Formula  Symmetry  Method  Volume [Å³ per atom]
Ag7In3  C2/m  DFT (PBEsol)  18.0
AgBaPdZn  R3m  AM05  24.2